DFT (r2SCAN) run on tetragonal Zr-Mn-Rh compound Zr2MnRh (110) in No. 123, thickness t = 9.0 Å (remark: doubtful) finished: surface energy = 1.54 J/m²
HISS run on VSnS4 in C2/m finished: magnetic moment = 0.17 μB per atom
DFT (r2SCAN) run on trigonal tantalum niobium tungsten carbide TaNb3W2C3 in No. 156, neutral niobium antisite on the tantalum site (NbTa), simulation box of 36 atoms finished: density of states within about 0.4 eV of the Fermi level = 0.366 states/eV per atom
hybrid DFT (HSE06) run on Al6P5As in C222, Ge substituting for Al (next to 4 P), 4.17% Ge (remark: doubtful) finished: net spin moment of the cell = 0.250 μB, largest spin moment on one atom = 0.033 μB